First-principles data

Crystal & Symmetry & Case & Theory & Room-temperature resistivity [μΩ-cm] & expt. \\
\hline
hafnium niobium carbide (HfNbC$_2$) & P4/mmm & - & DFT-r2SCAN & 23.4 & - \\
Ag & Fm-3m & - & DFT-r2SCAN & 1.8 & resistivity 1.6 μΩ cm (bulk) \\
hexagonal B$_2$V & - & +2.25% shear strain between [0001] and [11-20] & DFT-r2SCAN & 8.2 & unstrained B2V (P6/mmm): resistivity 13 μΩ cm \\
intermetallic AgLi & I4$_1$/amd & - & DFT-PBEsol & 6.1 & - \\